Computed values

crystal & space group & case & theory & remark & result \\
\hline
α-cristobalite SiO2(101) with 4.9 single silanols per nm² & - & gain peak (mostly the bend of CH bonded to two C and Hf) in the infrared difference spectrum (after less before, reacting groups only, field normal to the surface, 20 cm-1 line width) of the step O-H* + HfCp2Me2 → O-Hf(C5H5)2Me* + CH4, 1.6 nm² cell & r2SCAN+rVV10 & such values missed their lab check in r2SCAN+rVV10; the product may have lower forms & wave number (harmonic) 1468 cm^-1 \\
quartz-type germanium dioxide & - & interstitial H atom (H$_\text{i}$), charge +1, C1 symmetry, local vibrational mode: the 2nd highest of 3, a bend or wag of H across its bond to O & PBEsol at r2SCAN's lattice & - & wave number within the harmonic approximation 1244 cm^-1 \\
β-Si$_3$N$_4$(0001) covered with NH$_2$ (6.0 nm⁻²) and NH (6.0 nm⁻²) & - & band of the symmetric N-H stretch of weakly hydrogen-bonded NH2 bonded to Si (3 modes per cell) at the reacting site before the step N-H* + Mo(NtBu)2(NMe2)2 → N-Mo(NtBu)2(NMe2)* + HNMe2, 1.5 nm² supercell & rev-vdW-DF2 & such values missed their lab check in r2SCAN+rVV10 & intensity-weighted mean harmonic frequency 3391 cm^-1 \\
clean Ge(001)-(2×1) surface & - & band of the Ge-H stretch of GeH bonded to three Ge (one mode per cell) at the reacting site after the step PH3(g) → PH2* + H* (at the two atoms of one dimer (bare Ge and bare Ge)), 2.6 nm² supercell & r2SCAN+rVV10 & the product may have lower forms & wave number (harmonic) 2054 cm^-1; 0→1 transition wavenumber (Morse oscillator estimate) 1972 cm^-1; harmonic vibrational frequency upon H-to-D isotopic substitution 1462 cm^-1 \\
Ru(0001) (clean) & - & band of the symmetric In-C stretch of CH3 bonded to In (one mode per cell) at the reacting site after the step InMe3 → InMe2* + Me*, 1.0 nm² supercell & rev-vdW-DF2 & such values missed their lab check in r2SCAN+rVV10; the product may have lower forms & wave number (harmonic) 433 cm^-1 \\
OH-terminated amorphous InGaZnO$_4$ (6.9 OH nm⁻²) & - & band of the antisymmetric Zn-O stretch of O bonded to Al and two Zn (mixed with the skeletal bend at Al bonded to two Cl and two O; one mode per cell) at the reacting site before the step O-H* + O-AlCl2* → (O)2AlCl* + HCl (earlier: AlCl3 monomer binds at O-H and loses Cl as HCl), 1.2 nm² supercell & rev-vdW-DF2 & such values missed their lab check in r2SCAN+rVV10; one small patch, and a learned potential made the glass; other bonds also changed, which the equation doesn't show & wave number (harmonic) 457 cm^-1 \\
zinc-blende InP & F-43m & N on P's site next to O on P's site, charge +1, Cs symmetry, local vibrational mode: the highest of 6, mainly a stretch of In-N & r2SCAN meta-GGA & the structure may be metastable in r2SCAN & wave number within the harmonic approximation 488 cm^-1; harmonic frequency calculated in the 64-atom host supercell with one k-point 481 cm^-1; harmonic frequency ω with nitrogen-15 substituted for the defect's nitrogen-14 atom 472 cm^-1 \\
hydroxylated (-111)-oriented monoclinic HfO$_2$ surface with 2.3 × 10¹⁴ terminal and 2.3 × 10¹⁴ bridging OH per cm² & - & band of the Hf-O stretch of OH bonded to two Hf (the lower in wavenumber of 2 such; one mode per cell) at the reacting site after the step O-H* + HfCl4 → O-HfCl3* + HCl, 1.3 nm² supercell & DFT (PBEsol) & such values missed their lab check in r2SCAN+rVV10; the product may have lower forms; less sure, as it couples to atoms that were held & wave number (harmonic) 425 cm^-1 \\